DFT results

When SrAg4Al4 [I4/m, No. 87] is calculated with r²SCAN, the bulk modulus is 72 GPa.
We ran r²SCAN+rVV10 on Ra4VN4 [P-1, No. 2] and found that its formation energy is -0.92 eV per atom.
We ran r²SCAN on the 119Sn Mössbauer spectrum of MnSnF6 [R-3, No. 148] and found that its isomer shift against CaSnO3 or SnO2 (Sn) is -0.28 mm/s, its quadrupole splitting (Sn) is 0.07 mm/s, its field gradient Vzz (Sn) is -0.86 ×10²¹ V/m² and its field gradient's asymmetry (Sn) is 0.01.
When Nb4AuInC2 [P-6m2, No. 187] is calculated with r²SCAN, the electrons per atom (filled shells, In 5p) is 2.1, the band centre from the Fermi level (filled shells, In 5p) is -3.27 eV, the electrons per atom (filled shells, C 2p) is 3.1 and the band centre from the Fermi level (filled shells, C 2p) is -4.65 eV.